Relaxed structures from a DFT study of Te on P's site at the P core of the Lomer edge dislocation in GaP (F-43m)

They can include metastable forms and reference structures, such as a clean host or a free molecule. Learned potentials proposed many of the starting structures, and made any amorphous part.

The defect in the perfect supercell (Ga288P287Te), relaxed in r2SCAN:
576
Lattice="20.0321 -18.8864 0 20.0321 18.8864 0 0 0 15.4207" pbc="T T T"
Ga 22.261 -15.737 -0.001
P 22.257 -13.376 -0.001
Ga 24.482 -12.592 0
P 24.479 -10.231 0.001
Ga 20.03 -9.442 -0.001
Ga 26.703 -9.449 0.004
P 20.029 -7.082 -0.001
P 26.702 -7.084 0.003
Ga 15.578 -6.296 -0.002
Ga 22.253 -6.295 0
Ga 28.926 -6.307 0.016
P 15.577 -3.935 -0.001
P 22.25 -3.935 0
P 28.878 -3.94 0.02
P 35.659 -3.941 0.032
Ga 17.802 -3.149 0
Ga 24.47 -3.144 0.001
P 11.128 -0.788 -0.001
P 17.804 -0.789 0
P 24.476 -0.785 0.001
P 37.846 -0.782 -0.001
P 31.145 -0.733 0.018
Ga 0.01 0.005 -0.001
Ga 13.354 -0.003 0
Ga 20.028 0 0
Ga 26.696 0.008 0.005
Ga 33.394 0.012 0.013
P 6.676 2.359 -0.001
P 13.354 2.357 0
P 20.03 2.36 0
P 26.704 2.366 -0.001
Ga 8.903 3.142 0
Ga 15.58 3.141 0
Ga 22.253 3.149 0
Ga 35.614 3.156 0
P 8.901 5.503 0.001
P 15.582 5.502 0.001
P 22.256 5.509 -0.001
Ga 11.127 6.283 0.002
Ga 17.806 6.29 0
P 11.127 8.646 0.003
P 17.808 8.652 0.001
Ga 13.364 9.398 0.017
Ga 20.034 9.441 -0.001
P 13.376 11.761 0.035
P 20.035 11.803 -0.001
Ga 17.851 15.744 0.014
Ga 31.021 -3.05 0.228
Ga 18.921 -15.735 1.925
P 18.917 -13.376 1.926
P 25.595 -13.378 1.927
Ga 14.465 -12.586 1.925
Ga 21.143 -12.59 1.926
P 14.465 -10.227 1.925
P 21.141 -10.23 1.927
P 27.819 -10.233 1.929
Ga 10.013 -9.441 1.924
Ga 16.691 -9.441 1.926
Ga 23.366 -9.444 1.928
P 10.014 -7.081 1.925
P 16.69 -7.082 1.926
P 23.364 -7.083 1.929
P 30.041 -7.09 1.936
Ga 12.239 -6.295 1.925
Ga 18.915 -6.295 1.927
Ga 25.587 -6.298 1.932
Ga 32.262 -6.309 1.938
P 5.566 -3.933 1.925
P 12.24 -3.935 1.926
P 18.914 -3.936 1.927
P 25.568 -3.936 1.936
Ga 7.791 -3.147 1.925
Ga 14.465 -3.149 1.926
Ga 21.137 -3.147 1.928
Ga 34.507 -3.133 1.937
P 1.118 -0.785 1.927
P 7.79 -0.787 1.926
P 14.466 -0.789 1.927
P 21.14 -0.787 1.928
P 27.812 -0.781 1.931
P 34.504 -0.779 1.933
Ga 3.343 0.002 1.926
Ga 10.016 -0.002 1.927
Ga 16.691 -0.003 1.927
Ga 23.363 0.002 1.929
Ga 36.735 0.007 1.927
P 3.34 2.362 1.926
P 10.015 2.358 1.928
P 16.692 2.357 1.928
P 23.367 2.362 1.927
P 30.039 2.387 1.933
P 36.726 2.365 1.925
Ga 5.565 3.147 1.927
Ga 12.241 3.141 1.928
Ga 18.917 3.146 1.928
Ga 25.59 3.152 1.927
Ga 32.271 3.156 1.928
P 12.242 5.502 1.93
P 18.919 5.507 1.928
P 25.593 5.512 1.925
P 32.271 5.514 1.925
Ga 7.788 6.291 1.928
Ga 14.472 6.276 1.933
Ga 21.144 6.295 1.927
Ga 27.818 6.301 1.925
P 14.477 8.635 1.941
P 21.145 8.656 1.926
P 27.82 8.66 1.924
Ga 10.013 9.431 1.931
Ga 16.699 9.435 1.929
Ga 23.371 9.444 1.925
P 16.698 11.8 1.93
P 23.372 11.805 1.926
Ga 18.928 12.587 1.928
Ga 25.597 12.593 1.925
P 18.941 14.949 1.939
Ga 21.163 15.741 1.93
P 32.281 -3.941 1.974
Ga 27.78 -3.141 1.953
Ga 30.027 0.036 1.952
P 20.032 -16.524 3.853
Ga 22.259 -15.738 3.853
P 15.578 -13.376 3.852
P 22.256 -13.377 3.854
Ga 17.805 -12.589 3.853
Ga 24.482 -12.592 3.855
P 11.126 -10.227 3.852
P 17.803 -10.229 3.853
P 24.48 -10.23 3.855
Ga 13.352 -9.441 3.853
Ga 20.028 -9.444 3.855
Ga 26.705 -9.445 3.857
P 13.352 -7.081 3.853
P 20.027 -7.083 3.855
P 26.704 -7.083 3.857
Ga 8.903 -6.294 3.852
Ga 15.578 -6.296 3.854
Ga 22.251 -6.296 3.856
Ga 28.925 -6.295 3.862
P 8.904 -3.934 3.852
P 15.577 -3.936 3.854
P 22.244 -3.935 3.858
P 28.926 -3.933 3.859
P 35.617 -3.935 3.855
Ga 4.459 -3.146 3.854
Ga 11.129 -3.149 3.853
Ga 17.801 -3.15 3.854
Ga 24.463 -3.144 3.863
Ga 31.149 -3.14 3.884
P 4.454 -0.786 3.853
P 11.129 -0.788 3.854
P 17.803 -0.79 3.854
P 24.475 -0.784 3.857
P 31.155 -0.78 3.857
P 37.841 -0.785 3.854
Ga 0.004 0.002 3.853
Ga 6.679 0 3.854
Ga 13.354 -0.004 3.855
Ga 20.027 0 3.855
Ga 26.696 0.008 3.859
Ga 33.382 0.008 3.859
P 6.678 2.361 3.854
P 13.355 2.357 3.856
P 20.029 2.36 3.855
P 26.703 2.367 3.855
P 33.384 2.366 3.853
Ga 8.903 3.145 3.855
Ga 15.581 3.139 3.857
Ga 22.253 3.15 3.854
Ga 28.923 3.165 3.86
Ga 35.612 3.152 3.853
P 8.902 5.507 3.855
P 15.584 5.499 3.86
P 22.256 5.509 3.854
P 28.929 5.521 3.855
Ga 11.129 6.289 3.856
Ga 17.807 6.292 3.856
Ga 24.48 6.299 3.853
Ga 31.157 6.301 3.853
P 11.129 8.652 3.858
P 17.809 8.653 3.857
P 24.483 8.659 3.852
Ga 13.354 9.434 3.858
Ga 20.035 9.441 3.855
Ga 26.707 9.448 3.852
P 13.356 11.799 3.857
P 20.035 11.802 3.855
P 26.709 11.807 3.852
Ga 15.582 12.59 3.854
Ga 22.261 12.591 3.854
P 22.267 14.952 3.857
Ga 17.813 15.742 3.855
Ga 18.919 -15.736 5.78
P 18.917 -13.377 5.78
P 25.595 -13.378 5.782
Ga 14.465 -12.588 5.78
Ga 21.143 -12.59 5.781
P 14.464 -10.229 5.78
P 21.142 -10.23 5.782
P 27.82 -10.231 5.783
Ga 10.013 -9.44 5.78
Ga 16.69 -9.442 5.781
Ga 23.367 -9.443 5.783
P 10.014 -7.08 5.78
P 16.689 -7.083 5.782
P 23.365 -7.083 5.783
P 30.046 -7.085 5.783
Ga 12.24 -6.294 5.78
Ga 18.914 -6.296 5.782
Ga 25.588 -6.294 5.783
Ga 32.271 -6.302 5.783
P 5.57 -3.934 5.78
P 12.24 -3.935 5.781
P 18.909 -3.936 5.783
P 25.585 -3.934 5.783
P 32.279 -3.939 5.782
Ga 7.794 -3.147 5.78
Ga 14.465 -3.149 5.782
Ga 21.131 -3.147 5.783
Ga 27.808 -3.144 5.783
Ga 34.504 -3.143 5.78
P 1.115 -0.786 5.78
P 7.791 -0.786 5.781
P 14.466 -0.789 5.782
P 21.138 -0.787 5.783
P 27.815 -0.783 5.782
P 34.5 -0.785 5.78
Ga 3.341 0.001 5.78
Ga 10.016 -0.001 5.782
Ga 16.692 -0.005 5.783
Ga 23.361 0.004 5.783
Ga 30.039 0.011 5.781
Ga 36.727 0.004 5.78
P 3.339 2.362 5.781
P 10.016 2.36 5.782
P 16.694 2.354 5.783
P 23.365 2.364 5.782
P 30.042 2.37 5.78
P 36.725 2.363 5.78
Ga 5.564 3.148 5.782
Ga 12.242 3.144 5.783
Ga 18.918 3.145 5.783
Ga 25.588 3.154 5.782
Ga 32.269 3.154 5.78
P 12.242 5.505 5.783
P 18.92 5.506 5.782
P 25.592 5.513 5.781
P 32.271 5.513 5.78
Ga 7.789 6.293 5.783
Ga 14.469 6.289 5.783
Ga 21.145 6.294 5.782
Ga 27.815 6.307 5.78
P 14.47 8.651 5.783
P 21.147 8.655 5.781
P 27.819 8.665 5.78
Ga 10.013 9.439 5.783
Ga 16.695 9.44 5.782
Ga 23.372 9.444 5.781
P 16.695 11.803 5.782
P 23.373 11.804 5.78
Ga 18.922 12.59 5.781
Ga 25.598 12.592 5.78
P 18.924 14.951 5.78
Ga 21.15 15.74 5.78
P 20.032 -16.524 7.707
Ga 22.259 -15.737 7.708
P 15.578 -13.375 7.707
P 22.256 -13.377 7.708
Ga 17.805 -12.589 7.707
Ga 24.482 -12.591 7.709
P 11.126 -10.226 7.707
P 17.803 -10.23 7.708
P 24.481 -10.23 7.71
Ga 13.352 -9.441 7.708
Ga 20.028 -9.443 7.709
Ga 26.705 -9.445 7.71
P 13.352 -7.081 7.708
P 20.027 -7.083 7.71
P 26.704 -7.083 7.71
Ga 8.903 -6.294 7.708
Ga 15.578 -6.296 7.709
Ga 22.251 -6.296 7.71
Ga 28.925 -6.295 7.704
P 8.904 -3.934 7.708
P 15.577 -3.936 7.71
P 22.244 -3.935 7.708
P 28.926 -3.933 7.707
P 35.618 -3.935 7.707
Ga 4.459 -3.146 7.706
Ga 11.129 -3.149 7.709
Ga 17.801 -3.149 7.711
Ga 24.463 -3.144 7.704
Ga 31.149 -3.14 7.68
P 4.454 -0.786 7.707
P 11.129 -0.788 7.709
P 17.803 -0.79 7.711
P 24.475 -0.784 7.709
P 31.155 -0.78 7.705
P 37.841 -0.785 7.705
Ga 0.004 0.002 7.707
Ga 6.68 0 7.708
Ga 13.354 -0.003 7.71
Ga 20.027 0 7.711
Ga 26.696 0.008 7.705
Ga 33.382 0.009 7.701
P 6.678 2.361 7.709
P 13.355 2.357 7.71
P 20.029 2.36 7.711
P 26.703 2.367 7.707
P 33.384 2.366 7.706
Ga 8.903 3.145 7.709
Ga 15.581 3.139 7.709
Ga 22.253 3.15 7.71
Ga 28.923 3.165 7.701
Ga 35.612 3.152 7.706
P 8.903 5.507 7.71
P 15.584 5.499 7.707
P 22.256 5.509 7.71
P 28.929 5.521 7.705
Ga 11.129 6.29 7.71
Ga 17.807 6.292 7.709
Ga 24.48 6.299 7.709
Ga 31.157 6.301 7.707
P 11.129 8.652 7.709
P 17.809 8.654 7.708
P 24.483 8.659 7.709
Ga 13.354 9.435 7.708
Ga 20.035 9.441 7.708
Ga 26.707 9.448 7.709
P 13.356 11.799 7.709
P 20.035 11.802 7.706
P 26.709 11.807 7.708
Ga 15.582 12.59 7.709
Ga 22.261 12.591 7.707
P 22.267 14.952 7.703
Ga 17.814 15.742 7.705
Ga 18.921 -15.735 9.634
P 18.918 -13.376 9.635
P 25.595 -13.378 9.637
Ga 14.465 -12.586 9.634
Ga 21.143 -12.59 9.636
P 14.465 -10.227 9.635
P 21.141 -10.23 9.636
P 27.819 -10.233 9.637
Ga 10.013 -9.441 9.635
Ga 16.691 -9.441 9.636
Ga 23.366 -9.444 9.636
P 10.014 -7.081 9.636
P 16.69 -7.082 9.637
P 23.364 -7.083 9.637
P 30.042 -7.09 9.631
Ga 12.239 -6.295 9.636
Ga 18.915 -6.295 9.637
Ga 25.587 -6.297 9.635
Ga 32.262 -6.308 9.627
P 5.566 -3.933 9.635
P 12.24 -3.935 9.637
P 18.914 -3.936 9.638
P 25.568 -3.936 9.63
P 32.282 -3.94 9.589
Ga 7.791 -3.147 9.636
Ga 14.465 -3.149 9.637
Ga 21.137 -3.147 9.638
Ga 27.78 -3.141 9.612
Ga 34.508 -3.133 9.625
P 1.118 -0.785 9.633
P 7.79 -0.787 9.636
P 14.466 -0.789 9.638
P 21.14 -0.787 9.638
P 27.812 -0.781 9.632
P 34.504 -0.779 9.628
Ga 3.343 0.002 9.635
Ga 10.016 -0.002 9.636
Ga 16.691 -0.003 9.638
Ga 23.363 0.002 9.637
Ga 30.027 0.036 9.611
Ga 36.735 0.007 9.632
P 3.34 2.362 9.635
P 10.015 2.358 9.637
P 16.693 2.357 9.638
P 23.367 2.362 9.637
P 30.039 2.387 9.627
P 36.726 2.365 9.634
Ga 5.565 3.147 9.636
Ga 12.241 3.142 9.637
Ga 18.917 3.146 9.638
Ga 25.59 3.152 9.635
Ga 32.271 3.157 9.631
P 12.242 5.502 9.636
P 18.919 5.507 9.637
P 25.593 5.512 9.636
P 32.271 5.515 9.634
Ga 7.788 6.292 9.637
Ga 14.472 6.277 9.633
Ga 21.144 6.295 9.637
Ga 27.818 6.301 9.635
P 14.478 8.636 9.624
P 21.145 8.656 9.636
P 27.82 8.66 9.636
Ga 10.013 9.431 9.636
Ga 16.7 9.436 9.635
Ga 23.371 9.444 9.636
P 16.699 11.8 9.633
P 23.372 11.805 9.635
Ga 18.928 12.588 9.634
Ga 25.597 12.593 9.635
P 18.941 14.949 9.622
Ga 21.163 15.741 9.629
Ga 31.022 -3.049 11.336
P 28.879 -3.939 11.546
P 35.659 -3.94 11.529
P 31.146 -0.732 11.544
Ga 33.394 0.013 11.547
Ga 13.364 9.398 11.549
P 13.375 11.762 11.531
Ga 17.851 15.744 11.546
P 20.034 -16.522 11.562
Ga 22.261 -15.737 11.563
P 15.579 -13.373 11.562
P 22.257 -13.376 11.563
Ga 17.806 -12.588 11.562
Ga 24.482 -12.592 11.564
P 11.126 -10.228 11.563
P 17.804 -10.228 11.563
P 24.479 -10.231 11.565
Ga 13.352 -9.441 11.563
Ga 20.03 -9.442 11.564
Ga 26.703 -9.448 11.563
P 13.352 -7.082 11.563
P 20.029 -7.082 11.565
P 26.703 -7.084 11.565
Ga 8.902 -6.295 11.563
Ga 15.578 -6.296 11.564
Ga 22.253 -6.295 11.565
Ga 28.926 -6.307 11.551
P 8.903 -3.934 11.563
P 15.577 -3.936 11.565
P 22.25 -3.935 11.566
Ga 4.457 -3.146 11.563
Ga 11.128 -3.149 11.564
Ga 17.802 -3.149 11.565
Ga 24.47 -3.144 11.565
P 4.453 -0.786 11.563
P 11.128 -0.788 11.564
P 17.804 -0.789 11.566
P 24.476 -0.785 11.565
P 37.847 -0.782 11.56
Ga 0.01 0.006 11.561
Ga 6.679 -0.001 11.563
Ga 13.354 -0.003 11.565
Ga 20.028 0 11.566
Ga 26.696 0.009 11.559
P 6.676 2.359 11.564
P 13.354 2.358 11.565
P 20.03 2.36 11.566
P 26.704 2.366 11.563
P 33.385 2.369 11.561
Ga 8.903 3.142 11.564
Ga 15.58 3.141 11.566
Ga 22.253 3.149 11.565
Ga 28.926 3.158 11.562
Ga 35.614 3.156 11.559
P 8.901 5.503 11.565
P 15.582 5.502 11.565
P 22.256 5.509 11.565
P 28.931 5.515 11.563
Ga 11.127 6.283 11.564
Ga 17.806 6.29 11.565
Ga 24.48 6.298 11.564
Ga 31.158 6.3 11.562
P 11.127 8.646 11.564
P 17.808 8.652 11.564
P 24.482 8.658 11.563
Ga 20.034 9.442 11.564
Ga 26.707 9.447 11.563
P 20.036 11.803 11.562
P 26.708 11.806 11.563
Ga 15.598 12.578 11.567
Ga 22.262 12.592 11.562
P 22.263 14.952 11.562
Ga 18.93 -15.725 13.49
P 18.922 -13.369 13.491
P 25.59 -13.384 13.492
Ga 14.465 -12.588 13.49
Ga 21.147 -12.586 13.491
P 14.465 -10.228 13.491
P 21.144 -10.226 13.492
P 27.803 -10.248 13.494
Ga 10.013 -9.441 13.49
Ga 16.69 -9.442 13.491
Ga 23.368 -9.442 13.493
P 10.014 -7.081 13.491
P 16.69 -7.082 13.492
P 23.367 -7.081 13.493
P 30.007 -7.124 13.494
Ga 32.274 -6.584 13.494
Ga 12.239 -6.295 13.491
Ga 18.915 -6.295 13.492
Ga 25.592 -6.295 13.493
P 5.566 -3.934 13.491
P 12.24 -3.935 13.492
P 18.914 -3.935 13.493
P 25.586 -3.933 13.494
Te 32.274 -3.936 13.492
Ga 7.791 -3.147 13.491
Ga 14.465 -3.149 13.492
Ga 21.137 -3.147 13.493
Ga 27.802 -3.132 13.493
Ga 34.771 -3.052 13.491
P 1.116 -0.786 13.49
P 7.79 -0.787 13.491
P 14.466 -0.789 13.493
P 21.14 -0.787 13.493
P 27.809 -0.778 13.492
P 34.524 -0.735 13.49
Ga 3.342 0 13.49
Ga 10.016 -0.002 13.492
Ga 16.691 -0.003 13.493
Ga 23.364 0.002 13.493
Ga 30.025 0.013 13.492
Ga 36.759 0.034 13.49
P 3.337 2.36 13.491
P 10.015 2.359 13.493
P 16.693 2.357 13.493
P 23.367 2.362 13.492
P 30.043 2.369 13.49
P 36.735 2.385 13.49
Ga 5.562 3.143 13.492
Ga 12.241 3.142 13.493
Ga 18.918 3.146 13.493
Ga 25.591 3.152 13.492
Ga 32.271 3.152 13.49
P 12.241 5.503 13.493
P 18.919 5.507 13.493
P 25.593 5.511 13.491
P 32.271 5.511 13.49
Ga 7.782 6.279 13.493
Ga 14.47 6.282 13.493
Ga 21.144 6.295 13.492
Ga 27.818 6.301 13.491
P 14.471 8.645 13.493
P 21.145 8.656 13.492
P 27.82 8.661 13.49
Ga 9.995 9.399 13.494
Ga 16.698 9.43 13.493
Ga 23.371 9.444 13.491
P 16.704 11.796 13.492
P 23.372 11.805 13.491
Ga 18.932 12.59 13.491
Ga 25.597 12.593 13.49
P 18.93 14.952 13.491
Ga 21.157 15.74 13.49
P 20.034 -16.522 15.419
P 15.579 -13.373 15.418
Ga 17.806 -12.588 15.419
P 11.127 -10.228 15.418
P 17.804 -10.228 15.419
Ga 13.352 -9.442 15.418
P 13.352 -7.082 15.418
Ga 8.902 -6.294 15.418
P 8.903 -3.934 15.418
Ga 4.457 -3.146 15.418
Ga 11.128 -3.149 15.419
P 4.453 -0.786 15.418
Ga 6.679 -0.001 15.419
P 33.385 2.368 15.419
Ga 28.926 3.158 15.419
P 28.931 5.515 15.418
Ga 24.48 6.298 15.419
Ga 31.158 6.299 15.418
P 24.482 8.658 15.418
Ga 26.707 9.447 15.418
P 26.708 11.806 15.418
Ga 15.598 12.578 15.417
Ga 22.262 12.592 15.419
P 22.263 14.953 15.419
